DFT results

formula; symmetry; system; functional; remark; result
Sn2OF2; C2/m, monoclinic; -; r2SCAN+rVV10; -; calculated band gap 2.62 eV
Fe3Ga2; R-3m, rhombohedral; (0001) surface; RPBE; -; adsorption energy of atomic oxygen at the GGA-RPBE level -0.11 eV
Bi3V2Br4; P-1, triclinic; (001) surface; r2SCAN+rVV10; -; E_surf 0.10 J m-2
InAlO3; Pnma, orthorhombic; -; r²SCAN; -; ΔEf -2.54 eV per atom
CuAlO2; P41212, tetragonal; -; the study of doping limits (r2SCAN, against HSE06's band edges); -; "CBM energy minus n-type Fermi-level pinning energy 1.81 eV; p-type doping limit relative to the valence band maximum -0.07 eV"
NaCu3Hf2O6; C2/m, monoclinic; -; HSE06; -; ΔEf -2.22 eV per atom
ZnGe2F6; Pmn21, orthorhombic; -; r2SCAN+rVV10; -; cell volume per atom 14.2 Å³ per atom
ScCu14Al; P4/mmm, tetragonal; (101) surface; r²SCAN; on the ScCu7 side of (101), N next to Sc, H to Cu and Sc; "dissociation barrier of adsorbed NH3 (r2SCAN) 1.01 eV; r²SCAN transition state energy for dissociative chemisorption of NH3 -0.27 eV; r2SCAN final-state (FS) energy of NH3 split into neighbouring adsorbates -1.01 eV"